DFT results

Task: estimate the PBE result for the (001) surface plane of Ta3Ge2Si4 [No. 5] (6.7 Å film).
Answer: average distance from each atom to its closest neighbor 2.606 Å, vertical distance between the film's topmost and bottommost nuclei 4.855 Å and shortest interatomic distance 2.539 Å

Task: estimate the r2SCAN result for the (100) surface plane of ordered PtGe0.5Si0.5 [No. 51] (7.4 Å film).
Answer: average distance from each atom to its closest neighbor 2.448 Å, vertical distance between the film's topmost and bottommost nuclei 5.208 Å and shortest interatomic distance 2.447 Å

Task: estimate the PBEsol result for the (110) surface plane of CsKS [No. 216] (8.2 Å film).
Answer: average distance from each atom to its closest neighbor 3.238 Å, vertical distance between the film's topmost and bottommost nuclei 5.954 Å and shortest interatomic distance 3.139 Å

Task: estimate the PBE result for the (11-20) surface plane of KBiO3 [No. 167] (12.1 Å film).
Answer: average distance from each atom to its closest neighbor 2.211 Å, vertical distance between the film's topmost and bottommost nuclei 11.69 Å and shortest interatomic distance 1.995 Å

Q: What does r2SCAN give for the (100) surface plane of TiTaGe2Si2 [No. 5] (4.3 Å film)?
A: The average distance from each atom to its closest neighbor is 2.522 Å, the vertical distance between the film's topmost and bottommost nuclei is 2.515 Å and the shortest interatomic distance is 2.450 Å.

Task: estimate the PBE result for the (0001) surface plane of beta-Sn3N4 (5.2 Å film).
Answer: average distance from each atom to its closest neighbor 2.029 Å, vertical distance between the film's topmost and bottommost nuclei 4.693 Å and shortest interatomic distance 1.964 Å

Task: estimate the PBEsol result for the (110) surface plane of ordered NiGe0.5Si0.5 [No. 25] (9.0 Å film).
Answer: average distance from each atom to its closest neighbor 2.321 Å, vertical distance between the film's topmost and bottommost nuclei 7.132 Å and shortest interatomic distance 2.263 Å

Task: estimate the PBEsol result for the (010) surface of monoclinic HfO2 [P21/c] (7.8 Å film).
Answer: average distance from each atom to its closest neighbor 2.014 Å, vertical distance between the film's topmost and bottommost nuclei 6.756 Å and shortest interatomic distance 1.921 Å

Q: What does PBE+D3(BJ) give for a sheet of 1T-TiTe2 [P-3m1] (1 layer)?
A: The average distance from each atom to its closest neighbor is 2.760 Å, the vertical distance between the top and bottom atoms is 3.525 Å and the unit-cell parameter a is 3.679 Å.

Task: estimate the PBEsol result for the (010) surface plane of AgCuSnSe3 [No. 8] (4.1 Å film).
Answer: average distance from each atom to its closest neighbor 2.398 Å, vertical distance between the film's topmost and bottommost nuclei 3.132 Å and shortest interatomic distance 2.318 Å

Q: What does PBEsol give for the (11-20) surface of Ga3PAs2 [P3m1] (3.9 Å film)?
A: The average distance from each atom to its closest neighbor is 2.346 Å, the vertical distance between the film's topmost and bottommost nuclei is 2.565 Å and the shortest interatomic distance is 2.287 Å.

Q: What does PBE+D3(BJ) give for a sheet of NbSSe [No. 186] (2 layers)?
A: The average distance from each atom to its closest neighbor is 2.509 Å, the vertical distance between the top and bottom atoms is 9.230 Å and the average interlayer distance d is 5.980 Å.

Q: What does PBEsol give for the (0001) surface plane of β-Ge3N4 (7.7 Å film)?
A: The average distance from each atom to its closest neighbor is 1.812 Å, the vertical distance between the film's topmost and bottommost nuclei is 6.901 Å and the shortest interatomic distance is 1.746 Å.

Q: What does PBE give for the (110) surface plane of half-Heusler LuPtBi [No. 216] (7.1 Å film)?
A: The average distance from each atom to its closest neighbor is 2.828 Å, the vertical distance between the film's topmost and bottommost nuclei is 5.222 Å and the shortest interatomic distance is 2.725 Å.

Task: estimate the PBEsol result for the (100) surface plane of VNbO4 [No. 113] (4.7 Å film).
Answer: average distance from each atom to its closest neighbor 1.854 Å, vertical distance between the film's topmost and bottommost nuclei 4.461 Å and shortest interatomic distance 1.831 Å

Task: estimate the PBEsol result for the (10-10) surface of HfN [P63/mmc] (10.8 Å film).
Answer: average distance from each atom to its closest neighbor 2.206 Å, vertical distance between the film's topmost and bottommost nuclei 9.484 Å and shortest interatomic distance 2.162 Å

Q: What does PBEsol give for the (010) surface of VCo2NiSi2 [P21/m] (5.3 Å film)?
A: The average distance from each atom to its closest neighbor is 2.283 Å, the vertical distance between the film's topmost and bottommost nuclei is 3.908 Å and the shortest interatomic distance is 2.250 Å.

Q: What does r2SCAN give for the (100) surface of ZnO [P42/mnm] (11.0 Å film)?
A: The average distance from each atom to its closest neighbor is 1.900 Å, the vertical distance between the film's topmost and bottommost nuclei is 8.818 Å and the shortest interatomic distance is 1.844 Å.

Q: What does PBE give for the (100) surface plane of ordered Al0.4Ga0.6P [No. 119] (3.9 Å film)?
A: The average distance from each atom to its closest neighbor is 2.307 Å, the vertical distance between the film's topmost and bottommost nuclei is 2.874 Å and the shortest interatomic distance is 2.299 Å.

Q: What does PBEsol give for the (001) surface plane of V2NbTa2C5 [No. 71] (7.7 Å film)?
A: The average distance from each atom to its closest neighbor is 2.119 Å, the vertical distance between the film's topmost and bottommost nuclei is 6.123 Å and the shortest interatomic distance is 2.046 Å.

Q: What does PBE give for the (001) surface of RuPtGeSi [P21] (4.9 Å film)?
A: The average distance from each atom to its closest neighbor is 2.433 Å, the vertical distance between the film's topmost and bottommost nuclei is 3.398 Å and the shortest interatomic distance is 2.366 Å.

Task: estimate the PBEsol result for the (10-11) surface plane of Ta2C [No. 166] (13.2 Å film) (remark: doubtful: the cells may differ in a second way, such as a distortion that only some of them made, so their differences needn't come from the stated change).
Answer: average distance from each atom to its closest neighbor 2.130 Å, vertical distance between the film's topmost and bottommost nuclei 10.64 Å and shortest interatomic distance 2.111 Å

Q: What does PBE give for the (0001) surface plane of InCu3O2 [No. 166] (6.5 Å film)?
A: The average distance from each atom to its closest neighbor is 1.939 Å, the vertical distance between the film's topmost and bottommost nuclei is 3.996 Å and the shortest interatomic distance is 1.844 Å.

Task: estimate the PBEsol result for the (11-20) surface plane of ordered Hg0.5Zn0.5Te [No. 160] (8.9 Å film).
Answer: average distance from each atom to its closest neighbor 2.645 Å, vertical distance between the film's topmost and bottommost nuclei 7.498 Å and shortest interatomic distance 2.589 Å